First-principles data

| crystal | symmetry | system | theory | remark | result |
|---|---|---|---|---|---|
| rutile GeO₂ | - | Ru-for-Ge substitution, most stable geometry for each charge state | r2SCAN meta-GGA | not checked against measurements | relaxation volume of the defect with charge -1, electron chemical potential at the VBM 6.3 Å³; relaxation volume ΔV_rel of the -1 charge state, Fermi energy at the conduction band edge -2.0 Å³ |
| MoSi₂ | #139 | Ni-for-Mo substitution | r2SCAN meta-GGA | - | ΔV_rel, 225-site supercell -2.5 Å³; distance from the point-defect atom to the closest silicon atom 2.58 Å; Bader charge on the Ni point-defect atom -0.15 e |
| monoclinic ZrO2 | P21/c | vacancy of O next to a vacancy of O, in its lowest form at each charge | r2SCAN meta-GGA | not checked against measurements | relaxation volume of the defect with charge -1, electron chemical potential at the VBM -0.4 Å³; relaxation volume ΔV_rel of the -1 charge state, Fermi energy at the conduction band edge -0.6 Å³ |
| Rh | Fm-3m | Li on Rh's site | DFT (PBEsol) | this method missed its lab check | defect relaxation volume -1.8 Å³; slope of the defect formation energy versus biaxial strain in the (111) plane (tensile positive) 50 meV/%; strain derivative of the defect formation energy under uniaxial tension along [100] 13 meV/% |
| wurtzite ZnO | P63mc | Hf on Zn's site, in its lowest form at each charge | DD-r2SCAN | not checked against measurements | relaxation volume of the defect with charge +2, electron chemical potential at the VBM 11.8 Å³; relaxation volume ΔV_rel of the +2 charge state, Fermi energy at the conduction band edge 16.8 Å³; slope of defect formation energy vs. (001) biaxial tensile strain, charge state +2, Fermi level at VBM -198 meV/%; strain sensitivity of the charged-state formation energy at the VBM, q = +2, uniaxial tensile stress along [100], signed per unit tensile strain -54 meV/% |
| Nb | #229 | Sb substitutional | r2SCAN meta-GGA | - | ΔV_rel, 216-site supercell 2.6 Å³; distance from the point-defect atom to the closest niobium atom 2.93 Å; Bader charge on the Sb point-defect atom -1.09 e |
| monoclinic Ga₂O₃ | - | O vacancy next to the O vacancy, most stable geometry for each charge state | DD-r2SCAN | not checked against measurements | relaxation volume in charge state 0 -5.2 Å³; slope of the defect formation energy versus biaxial strain in the (001) plane (tensile positive) for charge state 0 186 meV/%; dE_f/dε (uniaxial stress ∥ [100], tensile ε > 0, q = 0) -82 meV/% |
| HfO₄Zr | #7 | Ag-for-Hf substitution, atomically ordered alloy, global-minimum geometry for each charge state q | DD-r2SCAN | not checked against measurements | relaxation volume of the defect with charge -2, electron chemical potential at the VBM 6.2 Å³; relaxation volume ΔV_rel of the -2 charge state, Fermi energy at the conduction band edge 1.9 Å³ |
| MnP-type NiSi | #62 | Si antisite on the Ni site | RPBE | not checked against measurements | defect relaxation volume 5.8 Å³; slope of the defect formation energy versus biaxial strain in the (001) plane (tensile positive) -98 meV/%; strain derivative of the defect formation energy under uniaxial tension along [100] 32 meV/% |
| zinc-blende CSi | - | Cr interstitial, in the most stable geometry along its diffusion pathway | DFT (PBEsol) | not checked against measurements | relaxation volume of the defect with charge +1, electron chemical potential at the VBM 11.7 Å³; relaxation volume ΔV_rel of the +1 charge state, Fermi energy at the conduction band edge 11.0 Å³ |
| C | Fd-3m | As on C's site next to a vacancy of C, in its lowest form at each charge | r2SCAN meta-GGA | - | relaxation volume in charge state 0 5.2 Å³; min. slope of formation energy vs. (001) biaxial tensile strain across orientational variants of the defect, charge 0 -300 meV/%; biaxial strain coefficient of the defect formation energy ((001) plane, tensile positive), highest value over all orientations, charge state 0 -241 meV/%; strain sensitivity of the defect formation energy under [110] uniaxial tensile stress, signed minimum over orientations (q = 0) -319 meV/%; highest slope of formation energy vs. tensile strain among defect orientations, uniaxial stress along [110], charge 0 37 meV/% |
| cuprite (Cu₂O) | - | Zn-for-Cu substitution, most stable geometry for each charge state | r2SCAN meta-GGA | not checked against measurements | relaxation volume in charge state 0 1.8 Å³ |
| Mo₃Si | #223 | F bound to the Mo vacancy, fluorine with 3 Mo and 3 Si in its coordination shell | r2SCAN meta-GGA | rough, from a coarse k-mesh | defect relaxation volume -1.3 Å³ |
| N₂OSi₂ | #36 | B-for-Si substitution, most stable geometry for each charge state | DD-r2SCAN | not checked against measurements | relaxation volume of the defect with charge -1, electron chemical potential at the VBM -6.5 Å³; relaxation volume ΔV_rel of the -1 charge state, Fermi energy at the conduction band edge -16.7 Å³; slope of defect formation energy vs. (001) biaxial tensile strain, charge state -1, Fermi level at VBM 99 meV/%; strain sensitivity of the charged-state formation energy at the VBM, q = -1, uniaxial tensile stress along [100], signed per unit tensile strain 24 meV/% |
| bcc Mo | - | Sb substitutional | DFT (PBEsol) | this method missed its lab check | defect relaxation volume 3.6 Å³; slope of the defect formation energy versus biaxial strain in the (110) plane (tensile positive) -69 meV/%; strain derivative of the defect formation energy under uniaxial tension along [100] -31 meV/% |
| monoclinic HfO2 | P21/c | Fe on Hf's site, in its lowest form at each charge | HSE06 hybrid DFT | not checked against measurements | relaxation volume of the defect with charge -1, electron chemical potential at the VBM -1.8 Å³; relaxation volume ΔV_rel of the -1 charge state, Fermi energy at the conduction band edge -1.8 Å³ |
| alpha-quartz SiO2 | P3221 | P on Si's site next to interstitial O, in its lowest form at each charge | HSE06 hybrid DFT | not checked against measurements | relaxation volume in charge state 0 3.5 Å³ |
| fcc Ag | - | Pd substitutional next to a lattice vacancy, in the most stable geometry along its diffusion pathway | RPBE | a rival form or path lies close; the same calculation in PBEsol missed its lab check | defect relaxation volume -8.2 Å³ |
| Al₃Y | #194 | Cl interstitial | r2SCAN meta-GGA | - | ΔV_rel, 288-site supercell 23.8 Å³; distance from the point-defect atom to the closest aluminum atom 2.29 Å |
| Au | #225 | Cr substitutional | r2SCAN meta-GGA | the same calculation in PBEsol missed its lab check | defect relaxation volume -1.8 Å³; slope of the defect formation energy versus biaxial strain in the (111) plane (tensile positive) 9 meV/%; strain derivative of the defect formation energy under uniaxial tension along [100] 1 meV/% |
| B20 CoSi | P213 | Sn on Co's site | r2SCAN meta-GGA | not checked against measurements | defect relaxation volume 15.4 Å³; slope of the defect formation energy versus biaxial strain in the (001) plane (tensile positive) -292 meV/%; strain derivative of the defect formation energy under uniaxial tension along [100] -105 meV/% |
| NV | #187 | migration of the vanadium vacancy, self-diffusion | r2SCAN meta-GGA | - | ΔV_rel (ground state) -2.0 Å³; relaxation volume ΔV_rel at the transition state 0.8 Å³ |
| α-Ti | #194 | W substitutional | RPBE | the same calculation in PBEsol missed its lab check | defect relaxation volume -2.4 Å³; slope of the defect formation energy versus biaxial strain in the (001) plane (tensile positive) 30 meV/%; rate of change of the formation energy with uniaxial-stress tensile strain along [100], lowest value over orientations -16 meV/%; strain derivative of the defect formation energy for uniaxial stress along [100] (tensile strain positive), maximum over defect orientations 22 meV/% |
| beta-N₄Si₃ | - | As-for-N substitution, most stable geometry for each charge state | r2SCAN meta-GGA | not checked against measurements | relaxation volume in charge state 0 12.8 Å³; slope of the defect formation energy versus biaxial strain in the (001) plane (tensile positive) for charge state 0 -292 meV/%; strain sensitivity of the defect formation energy under [100] uniaxial tensile stress, signed minimum over orientations (q = 0) -226 meV/%; highest slope of formation energy vs. tensile strain among defect orientations, uniaxial stress along [100], charge 0 86 meV/% |
| zinc-blende AsB | - | Li interstitial, in the most stable geometry along its diffusion pathway | HSE06 hybrid DFT | not checked against measurements | relaxation volume of the defect with charge +1, electron chemical potential at the VBM 7.2 Å³; relaxation volume ΔV_rel of the +1 charge state, Fermi energy at the conduction band edge 6.1 Å³ |
| fluorite-type CoSi₂ | #225 | Ti-for-Co substitution next to the Co vacancy, in the most stable geometry along its diffusion pathway | RPBE | not checked against measurements | defect relaxation volume 4.0 Å³ |
| periclase (MgO) | - | H interstitial, most stable geometry for each charge state | r2SCAN meta-GGA | not checked against measurements | relaxation volume of the defect with charge -1, electron chemical potential at the VBM 11.1 Å³; relaxation volume ΔV_rel of the -1 charge state, Fermi energy at the conduction band edge 1.3 Å³; slope of defect formation energy vs. (001) biaxial tensile strain, charge state -1, Fermi level at VBM -161 meV/%; strain sensitivity of the charged-state formation energy at the VBM, q = -1, uniaxial tensile stress along [110], signed per unit tensile strain -76 meV/% |
| bixbyite In₂O₃ | - | O vacancy, most stable geometry for each charge state | HSE06 hybrid DFT | not checked against measurements | relaxation volume of the defect with charge +2, electron chemical potential at the VBM 4.0 Å³; relaxation volume ΔV_rel of the +2 charge state, Fermi energy at the conduction band edge 15.8 Å³; min. slope of formation energy vs. (001) biaxial tensile strain across orientational variants of the defect, q = +2, E_F = VBM -45 meV/%; (dE_f/dε_∥)_max over orientations, (001) biaxial strain, tension positive, q = +2, E_F = E_VBM -41 meV/%; rate of change of the formation energy with uniaxial-stress tensile strain along [110], q = +2, Fermi energy at the valence band edge, lowest value over orientations -39 meV/%; max. dE_f/dε over orientations (uniaxial stress ∥ [110], tensile ε > 0, q = +2, E_F = E_VBM) 10 meV/% |
| OsSi | #221 | O interstitial | r2SCAN meta-GGA | - | ΔV_rel, 216-site supercell 12.1 Å³; distance from the point-defect atom to the closest silicon atom 1.80 Å; Bader charge on the O point-defect atom -1.54 e |
| wurtzite GaN | P63mc | B on Ga's site, in its lowest form at each charge | HSE06 hybrid DFT | not checked against measurements | relaxation volume in charge state 0 -13.5 Å³; slope of the defect formation energy versus biaxial strain in the (001) plane (tensile positive) for charge state 0 259 meV/%; dE_f/dε (uniaxial stress ∥ [100], tensile ε > 0, q = 0) 88 meV/% |
| cubic O₃Y₂ | #206 | Zr-for-Y substitution, most stable geometry for each charge state | HSE06 hybrid DFT | not checked against measurements | relaxation volume in charge state 0 -4.9 Å³ |
| AlNi | #221 | S interstitial, lowest-energy site, S coordinated by 4 Ni and 2 Al | r2SCAN meta-GGA | rough, from a coarse k-mesh | defect relaxation volume 23.4 Å³ |